Simulation summary

Q: What does DFT (PBEsol) give for the lanthanum telluride LaTe2 (C2/m, #12) (+1.5% strain along [100], no Poisson relaxation) (remark: doubtful)?
A: The average electronic part of the relative permittivity is 13.89 and the directionally averaged long-wavelength refractive index is 3.727.

Task: estimate the r2SCAN meta-GGA result for the titanium molybdenum carbide Ti3MoC4 (R-3m, #166).
Answer: E_f -0.82 eV per atom

Q: What does HSE06 hybrid DFT give for MgYAu2Zn2 intermetallic (P-3m1, #164)?
A: The calculated band-gap energy is 0.00 eV.

Task: estimate the r2SCAN meta-GGA result for PbCs2Cl5Br (I4mm, #107).
Answer: theoretical density 4.005 g/cc, mean nearest-neighbor separation 2.834 angstrom, a 7.592 angstrom, c 10.50 angstrom and ⟨dNN⟩ (Pb site, 6-fold coordination) 2.577 angstrom

Task: estimate the DFT (PBEsol) result for the beryllium mercury zinc selenide BeHgZnSe3 (Imm2, #44) (remark: without LO-TO splitting).
Answer: highest optical phonon frequency at Γ 486 cm^-1

Task: estimate the PET-OMat-S (machine-learned potential) result for Cd2MgSe2Te (Cmc21, #36).
Answer: average κL at 300 K 2.728 W m-1 K-1 and isotopically pure lattice thermal conductivity κ_pure at 300 K, averaged over x, y and z 2.778 W m-1 K-1

Task: estimate the r2SCAN meta-GGA result for Ag2InSn3 intermetallic (Fmm2, #42).
Answer: E_f 0.09 eV per atom

Task: estimate the r2SCAN meta-GGA result for MgSc2O4 (Fd-3m).
Answer: max. Γ phonon freq. (computed cell) 628.4 cm^-1

Task: estimate the DFT-LDA result for Fe2Ni3Ag (P4/mmm).
Answer: DOS within ~0.2 eV of EF 0.858 states/eV per atom, spin polarization P close to the Fermi level -29.47 % and maximum atom-resolved spin moment 2.393 Bohr magnetons

Q: What does HISS give for the scandium palladium phosphide ScPdP (P-62m, #189)?
A: The volume is 15.7 Å³ per atom.

Q: What does DFT (PBEsol) give for CsTlO2 (R-3m) (remark: doubtful)?
A: The mh* (harmonic average over directions) is 1.371 m0.

Q: What does PET-OMat-S (machine-learned potential) give for the barium iron rhodium phosphide BaFeRhP2 (I-4m2, #119) (under uniaxial strain of -0.5% in the [001] direction)?
A: The volume is 19.2 Å³ per atom.

Task: estimate the PBEsol+D3(BJ) result for AlCdSbSe (R3m, #160) (remark: without LO-TO splitting).
Answer: highest optical phonon frequency at Γ 349 cm^-1

Q: What does r2SCAN meta-GGA give for ordered Sn0.875Si0.125 (R3m, #160) (biaxial ε∥ = +1.5%, (11-20) plane) (remark: without LO-TO splitting)?
A: The highest optical phonon frequency at Γ is 315 cm^-1.

Task: estimate the DFT (PBEsol) result for the cesium scandium sulfide CsScS2 (R-3m, #166).
Answer: lowest ω_opt(Γ) (< 0 if imaginary) 72.50 cm^-1, average electronic part of the relative permittivity 6.163, average κL at 300 K 3.887 W m-1 K-1, phonon thermal conductivity perpendicular to the c-axis at 300 K 4.275 W m-1 K-1, c-axis lattice thermal conductivity at 300 K 3.112 W m-1 K-1 and isotopically pure lattice thermal conductivity κ_pure at 300 K, averaged over x, y and z 3.895 W m-1 K-1

Task: estimate the rMS-RPBEl result for the yttrium iridium gold carbide Y2IrAuC (P4/mmm, #123).
Answer: volume 19.4 Å³ per atom

Q: What does r2SCAN+SOC give for BaSrAsI (R3m)?
A: The me* is 0.45 m0.

Q: What does HISS give for the nickel zinc silicide Ni3Zn3Si (R-3m, #166)?
A: The volume is 12.6 Å³ per atom.

Task: estimate the vdW-DF2 result for MoPt intermetallic (P4/mmm, #123).
Answer: DOS within ~0.2 eV of EF 1.086 states/eV per atom and average Fermi velocity 3.898 10⁵ m/s

Task: estimate the GW (G0W0 from HSE06) result for β-ZrBaF6 (biaxial ε∥ = +1.5%, (001) plane).
Answer: calculated Eg^dir 11.19 eV

Q: What does DFT (PBEsol) give for the magnesium oxide MgO2 (Pa-3, #205)?
A: The volume is 9.4 Å³ per atom.

Q: What does SG4 give for the strontium aluminum sulfide SrAl2S4 (I422, #97)?
A: The bulk modulus B0 is 39 GPa.

Q: What does r2SCAN+rVV10 give for MnAu5 intermetallic (Cmmm, #65)?
A: The E_f is -0.15 eV per atom.

Q: What does r2SCAN meta-GGA give for the mercury tin sulfide HgSn4S5 (R-3m, #166)?
A: The theoretical density is 5.836 g/cc, the mean nearest-neighbor separation is 2.865 angstrom, the a is 4.089 angstrom, the c is 49.27 angstrom and the ⟨dNN⟩ (Hg site, 6-fold coordination) is 2.826 angstrom.

Task: estimate the evGW0@r2SCAN result for Zn2Si2PAs3 (C2, #5) (biaxial ε∥ = +1%, (001) plane).
Answer: calculated band-gap energy 1.77 eV

Q: What does LAK give for HfTi3C4 (Cmmm)?
A: The DOS within ~0.2 eV of EF is 0.121 states/eV per atom.

Task: estimate the r2SCAN meta-GGA result for PtNaPS4 (I4/mcm, #140) (P = 1 GPa).
Answer: volume change -4.536 %

Task: estimate the r2SCAN meta-GGA result for the gold scandium telluride AuScTe2 (I-42d, #122) (remark: without LO-TO splitting).
Answer: highest optical phonon frequency at Γ 240 cm^-1

Q: What does SevenNet-l3i5 (machine-learned potential) give for Ti2O (P42/mnm)?
A: The volume is 12.3 Å³ per atom.

Task: estimate the PET-OMat-S (machine-learned potential) result for NbMo5W2 intermetallic (P-4m2, #115).
Answer: arithmetic mean of the Voigt and Reuss shear moduli 92.38 GPa, Hill Young's modulus EH 244.9 GPa, max. Γ phonon freq. (computed cell) 296.3 cm^-1, mixing energy relative to Nb3W and Mo3W in the Pm-3n structure -6.880 meV per atom, Poisson's ratio from the Hill-averaged bulk and shear moduli 0.326 and polycrystalline P-wave velocity 5.486 km/s

Q: What does HSE06 hybrid DFT give for In2Ba3As3P (C2, #5) (P = 1 GPa)?
A: The volume is 31.2 Å³ per atom.

Q: What does DFT (PBEsol) give for AlCdAsSe (R3m, #160) (remark: doubtful)?
A: The static dielectric constant is 11.5.